With r²SCAN, we obtain for Hf2MnRh (Fm-3m, No. 225) a mean Bader charge (Hf) of 1.43 e, a mean Bader charge (Mn) of -0.87 e and a mean Bader charge (Rh) of -1.99 e. With r²SCAN, we obtain for BaCa2AgF8 (P-1, No. 2) a mean Bader charge (Ag) of 1.26 e, a mean Bader charge (Ba) of 1.70 e, a mean Bader charge (Ca) of 1.71 e and a mean Bader charge (F) of -0.80 e. With r²SCAN, we obtain for Ti3ZnIn2 (P4/mmm, No. 123) a mean Bader charge (Ti) of 0.94 e, a mean Bader charge (Zn) of -1.12 e and a mean Bader charge (In) of -0.85 e. Calculations on Ba20Ru11IrO48 (Pm, No. 6) with r²SCAN yield a mean Bader charge (Ba) of 1.61 e, a mean Bader charge (Ru) of 1.90 e, a mean Bader charge (Ir) of 1.61 e and a mean Bader charge (O) of -1.14 e. With r2SCAN+U, we obtain for SrLaCoRuO6 (Pc, No. 7) a mean Bader charge (Sr) of 1.63 e, a mean Bader charge (La) of 2.17 e, a mean Bader charge (Co) of 1.44 e, a mean Bader charge (Ru) of 2.07 e and a mean Bader charge (O) of -1.22 e. With r²SCAN, we obtain for Nd2CuO4-type La2PdO4 a mean Bader charge (La) of 2.11 e, a mean Bader charge (Pd) of 0.82 e and a mean Bader charge (O) of -1.26 e. With r²SCAN, we obtain for Y3MgC4 (Immm, No. 71) a mean Bader charge (Y) of 1.62 e, a mean Bader charge (Mg) of 1.52 e and a mean Bader charge (C) of -1.47 e. With r2SCAN+U, we obtain for Rb2PbCoO4 (I-4) a mean Bader charge (Rb) of 0.84 e, a mean Bader charge (Pb) of 1.81 e, a mean Bader charge (Co) of 1.34 e and a mean Bader charge (O) of -1.21 e. With r²SCAN, we obtain for Y2NiGa10 (I4/mmm, No. 139) a mean Bader charge (Y) of 1.66 e, a mean Bader charge (Ni) of -0.58 e and a mean Bader charge (Ga) of -0.27 e. Calculations on Hf2WRu5B2 (P4/mbm, No. 127) with r²SCAN yield a mean Bader charge (Hf) of 1.76 e, a mean Bader charge (W) of 0.73 e, a mean Bader charge (Ru) of -0.70 e and a mean Bader charge (B) of -0.37 e. Calculations on La4CoCd (F-43m) with r²SCAN yield a mean Bader charge (La) of 0.72 e, a mean Bader charge (Co) of -1.65 e and a mean Bader charge (Cd) of -1.11 e. With r2SCAN+rVV10, we obtain for Rb2HgI4 (P2_1/m, No. 11) a mean Bader charge (Rb) of 0.84 e, a mean Bader charge (Hg) of 0.41 e and a mean Bader charge (I) of -0.52 e. Calculations on SrNiZr2N4 (Cmcm, No. 63) with r²SCAN yield a mean Bader charge (Sr) of 1.48 e, a mean Bader charge (Ni) of 0.74 e, a mean Bader charge (Zr) of 2.29 e and a mean Bader charge (N) of -1.70 e. With r2SCAN+rVV10, we obtain for UBr2Cl2 (C2/m, No. 12) a mean Bader charge (U) of 2.31 e, a mean Bader charge (Br) of -0.52 e and a mean Bader charge (Cl) of -0.63 e. With r²SCAN, we obtain for ZrCu4Al (P6/mmm, No. 191) a mean Bader charge (Zr) of 1.59 e, a mean Bader charge (Cu) of -0.65 e and a mean Bader charge (Al) of 1.01 e. With r²SCAN, we obtain for Y2Al3 (Fdd2) a mean Bader charge (Y) of 1.46 e and a mean Bader charge (Al) of -0.97 e.